## silicon (Si), two-dimensional structure
PBE results
mean in-plane Young's modulus of the sheet: 72.32 N/m

## SnScSbSe4, two-dimensional structure
PBE results
mean in-plane Young's modulus of the sheet: 83.33 N/m

## arsenic triiodide (AsI3), two-dimensional structure
PET-MAD-S 1.6+D3(BJ) (machine-learned potential) results
mean in-plane Young's modulus of the sheet: 20.48 N/m

## TiZrSnSe6 (titanium zirconium tin selenide), two-dimensional structure
PBEsol results
mean in-plane Young's modulus of the sheet: 46.42 N/m

## vanadium ditelluride (VTe2), two-dimensional structure
SevenNet-l3i5 (machine-learned potential) results
mean in-plane Young's modulus of the sheet: 26.90 N/m

## InTe, sheet
PET-OMAD-S (machine-learned potential) results
mean in-plane Young's modulus of the sheet: 40.27 N/m

## arsenic trisulfide (As2S3), two-dimensional structure
PBE results
mean in-plane Young's modulus of the sheet: 35.89 N/m

## PbBi2Te4 (lead bismuth telluride), two-dimensional structure
PET-OMat-S (machine-learned potential) results
mean in-plane Young's modulus of the sheet: 54.25 N/m

## hafnium disulfide (HfS2), two-dimensional structure
PBE results
mean in-plane Young's modulus of the sheet: 82.22 N/m

## TiSSe, two-dimensional structure
WC results
mean in-plane Young's modulus of the sheet: 70.40 N/m

## Sc2SeTe2, sheet
PBEsol results
mean in-plane Young's modulus of the sheet: 70.95 N/m

## SnSSe, two-dimensional structure
PET-OMat-S (machine-learned potential) results
mean in-plane Young's modulus of the sheet: 56.65 N/m

## GaTe, sheet
vdW-DF-cx results
mean in-plane Young's modulus of the sheet: 55.16 N/m

## tungsten dioxide (WO2), two-dimensional structure
LDA results
mean in-plane Young's modulus of the sheet: 255.7 N/m

## molybdenum diselenide (MoSe2), two-dimensional structure
r2SCAN results
mean in-plane Young's modulus of the sheet: 110.7 N/m

## tungsten ditelluride (WTe2), two-dimensional structure
CHGNet 0.3.0 (machine-learned potential) results
mean in-plane Young's modulus of the sheet: 37.86 N/m

## HfSeTe, two-dimensional structure
SevenNet-l3i5 (machine-learned potential) results
mean in-plane Young's modulus of the sheet: 45.44 N/m

## WSSe, two-dimensional structure
PBEsol results
mean in-plane Young's modulus of the sheet: 138.6 N/m

## MoSeTe, two-dimensional structure
PBE results
mean in-plane Young's modulus of the sheet: 90.44 N/m

## MoSSe, two-dimensional structure
PBE results
mean in-plane Young's modulus of the sheet: 113.3 N/m

## BiSbS3, two-dimensional structure
PBE results
mean in-plane Young's modulus of the sheet: 69.73 N/m

## PbS, sheet
SevenNet-0 (machine-learned potential) results
mean in-plane Young's modulus of the sheet: 41.25 N/m

## TiTe2, sheet
MACE-MPA-0 (machine-learned potential) results
mean in-plane Young's modulus of the sheet: 45.42 N/m

## iron oxychloride (FeOCl), two-dimensional structure
r2SCAN results
remark: not the ground state; doubtful
mean in-plane Young's modulus of the sheet: 107.8 N/m